Task: estimate the PBE0-D3(BJ)//ωB97X-D3(BJ) result for cleavage of the Ge(OH)–H bond in gas-phase GeH(OH) (remark: not checked against measurements).
Answer: bond dissociation energy (BDE) at 0 K 2.75 eV

Q: What does DFT-r2SCAN give for a Zn atom (bonded to 5 O; 3.83 Å from the defect) at interstitial H (charge -1; as H on metal; nearest metals Zn at 1.6 Å, In at 1.9 Å, In at 2.4 Å, In at 3.1 Å and In at 3.2 Å) in amorphous phase of In-Ga-Zn-O with 4:2:3 cation stoichiometry (remark: not checked against measurements; a learned potential made the glass; usually not the lowest form at this charge; includes a lasting rearrangement of the glass; without the cell's charged background, about 0.2 eV higher per unit of positive charge; with the core hole its sign may differ)?
A: The initial-state Zn 1s core-level binding energy shift relative to the Zn average in the defect-free film is -0.17 eV and the initial-state ΔBE(Zn 1s) vs. the same atom without the defect is 0.12 eV.

Task: estimate the DFT-r2SCAN result for B-for-Si substitution at the Ru(0001)/Si-terminated CoSi2(111) CSL interface (one solute atom per 0.86 nm², matched at 7:13 surface cells, rotated by 5.2°, Ru strained by 2% and 2%) (remark: not checked against measurements; an idealized interface, with no sites tried inside the Ru; the conductor would break within itself first).
Answer: bulk-to-free-surface segregation energy of a substitutional solute, bulk CoSi2 to CoSi2 fracture surface (negative ⇒ segregation favoured) -0.93 eV

Q: What does r2SCAN ΔSCF on r2SCAN+rVV10 geometries give for a Cl atom (bonded to Ni and 2 Al of the surface; one of 2 alike) of reacted Cl2 (split into 2 × Cl (on Al and Ni)) on NiAl(110) (clean surface) (coverage 1.08 per nm²) (remark: its lab check passed, but had no case like this; other products may be lower)?
A: The binding energy E_b of the chlorine 2p3/2 level with respect to the Fermi energy after calibration to one experimental line is 198.76 eV.

Q: What does rev-vdW-DF2//r2SCAN+rVV10 give for the reaction H(g) → H(surface) on H-adsorbed Si(111) (θ = 10.4 H/nm², clean starting surface: 2×2 with adatoms and rest atoms) (1.53 nm² cell) (remark: r2SCAN+rVV10 missed its lab check on metals; a rebuilt layer, which a real surface needn't reach)?
A: The average reaction energy from zero to this coverage is -3.13 eV.

Task: estimate the HISS result for interstitial oxygen in amorphous InGaZnO4 (at a site where it rests at charge 0 as a peroxide ion, with O bonded to Ga at 1.88 Å, Zn at 1.98 Å, and O bonded to Zn at 2.02 Å, In at 2.45 Å, Fermi level at the conduction band minimum, against ½O2) (remark: a learned potential made the glass; not checked against measurements, and a related check on crystals missed; a single hole may be bound too weakly; one site in one model; includes a lasting rearrangement of the glass).
Answer: E_form, charge state -1 -0.54 eV

Q: What does rev-vdW-DF2 on r2SCAN+rVV10 geometries give for single Mg atom on suspended graphene with a one-ring pore (six C atoms removed) and N substituted at its 6 rim sites (remark: the same calculation in r2SCAN+rVV10 missed its lab check)?
A: The maximum binding energy over all sites, relative to the free atom (positive = bound) is 4.00 eV and the energy relative to an adatom on the pristine sheet at its deepest site is -3.84 eV.

Task: estimate the DD-PBE0 on HSE06 geometries result for the V_{Si}–F_{i} center in 4H-SiC [P63mc] (4H polytype, charge 0, spin 3/2, on the hexagonal site of Si, about Cs symmetry, nucleus: C with 4 Si at 1.87 to 1.89 Å, 2.86 Å from the atom with the most spin, mean of 2 alike) (remark: a state with opposed spins is lower; not HSE06's ground state).
Answer: isotropic ¹³C hyperfine coupling constant 7.53 MHz, dipolar part of the ¹³C hyperfine interaction, (A∥ − A_iso)/2 1.54 MHz and net unpaired spin inside the atomic Voronoi polyhedron 0.043 electrons

Q: What does LC-ωPBE-D3(BJ)/SMD//B3LYP-D4 give for the aqueous cleavage of the Si-N bond of SiH-NH at a corner of the cage Si4(NH)6, whose other corners bear H (a cluster model of silicon nitride) by HF2⁻ (3 further explicit waters, etchant at 1 mol/L, associative path) (remark: this method missed its lab check; ωB97M-V's Si-N barriers are far below those from measured etch rates)?
A: The ΔG‡(25 °C, largest rise from reactants or any earlier minimum) is 31.3 kJ/mol and the log10 of the Eyring rate constant per bond (s⁻¹) at 25 °C and 1 M etchant is 7.3.

Q: What does transition-state theory on r2SCAN+rVV10 give for the reaction [C2H5O]* + Hf(OtBu)4 → OtBu* + [C2H5O]Hf(OtBu)3 (Hf(OtBu)4 = tetrakis(tert-butoxo)hafnium) at a full inhibitor layer of ethanol (bound by EtOH → C2H5O* + ½ H2; 6.7 per nm²) on clean tungsten (110) surface (1.48 nm² cell, gas at 10 Pa) (remark: not checked against measurements; from a constrained structure, not a true saddle; with estimated vibrations)?
A: The log10 of the first-order pre-exponential factor for reaction of the adsorbed species in s⁻¹ at 250 °C is 9.7 and the log10 of the rate constant from the adsorbed state in s⁻¹ at 250 °C is -39.5.

Q: What does DFT-PBEsol give for Al randomly substituted for Li in cubic LiAl3 [Pm-3m] (5.8 per 100 lattice sites, or 23% of the Li sites)?
A: The closest Li···Li contact is 3.96 Å, the shortest Li–Al distance is 2.81 Å and the closest Al···Al contact is 2.81 Å.

Task: estimate the B3LYP-D4/C-PCM result for the intermediate in the aqueous cleavage of the Hf-O bond of Hf(OH)3-OHf(OH)3 (a cluster model of HfO2) by NH3 (3 further explicit waters, etchant at 1 mol/L, a path on which the metal first binds the new group; at this point: with the bond whole and a new group other than water on the metal).
Answer: internuclear distance of the scissile Hf–O bond to the leaving group 2.209 Å, Hf–N bond distance (new bond) 2.399 Å and entering group–reaction centre–leaving group bond angle 85 °

Q: What does DFT-HSE06 give for a V_{Hf} center in monoclinic ZrHfO4 [Pc] (polar orthorhombic phase, Hf and Zr in alternate (001) planes, charge -1, spin 1/2, about C1 symmetry, nucleus: O with 1 O at 1.32 Å and 1 Zr at 2.42 Å, part of the defect and with the most spin) (remark: the state is in doubt)?
A: The oxygen-17 hyperfine interaction tensor eigenvalue closest to zero is 49.5 MHz, the ¹⁷O principal hyperfine coupling constant (middle by magnitude) is 52.3 MHz, the ¹⁷O HFC principal value A_ii (greatest in magnitude) is -264 MHz and the core correction A_1c to the ¹⁷O Fermi-contact hyperfine coupling is 87.7 MHz.

Q: What does r2SCAN+rVV10 give for Ba-substituted polar orthorhombic ZrO2 with Ba on 3.12% of cation sites and 1.56% of the O sites vacant to compensate it ((001) film at -1% biaxial strain, one quasi-random Zr31BaO63 cell, uniform polarization reversal with oxygen crossing the cation planes, through Pbcm) (remark: this method missed its lab check; real films switch at far lower fields)?
A: The intrinsic coercive field from max. dE/dP along the path, forward switching is 16.1 MV/cm and the intrinsic E_c from the steepest slope of the path (backward) is 14.7 MV/cm.

Task: estimate the scalar-relativistic Hartree-Fock result for a single gas-phase pair of neutral Ar and Se atoms (lowest electronic state found, head-on collision, by centre-of-mass energy) (remark: not checked against measurements).
Answer: internuclear separation at closest approach for E = 1 eV 2.559 Å, internuclear separation at closest approach for E = 3 eV 2.116 Å, internuclear separation at closest approach for E = 10 eV 1.629 Å, internuclear separation at closest approach for E = 30 eV 1.339 Å, internuclear separation at closest approach for E = 100 eV 1.044 Å and internuclear separation at closest approach for E = 300 eV 0.768 Å

Task: estimate the rev-vdW-DF2 result for the Langmuir–Hinshelwood reaction Al(CH3)3* + Ti(N(CH3)2)2Cl2* → Al(CH3)3Cl* + Ti(N(CH3)2)2Cl* on the Al-terminated (110) facet of γ-phase TiAl (remark: the saddle is only one stage's, and another may be higher; DFT didn't follow the whole path).
Answer: Ti–Cl distance in the transition state, breaking bond 3.57 Å, TS Cl···Al distance (bond formation) 2.50 Å, imaginary frequency of the transition state (magnitude, rigid slab) 55 1/cm, net adsorbate charge at the transition state from Bader analysis -1.97 e and E_ZPE(TS) − E_ZPE(IS) -0.03 eV